Simulation summary

O vacancy in a-InGaZnO4, S2 (168-atom structural model) | HSE06 (relaxed in HSE06) + transition-state theory with r²SCAN prefactors (remark: a learned potential made the glass; not checked against measurements) | log10 of the defect diffusion coefficient in cm²/s for charge state +2 at 100 °C -17.9 | log10 of the defect diffusion coefficient in cm²/s for charge state +2 at 200 °C -14.5 | log10 of the defect diffusion coefficient in cm²/s for charge state +2 at 300 °C -12.3 | log10 of the defect diffusion coefficient in cm²/s for charge state +2 at 400 °C -10.7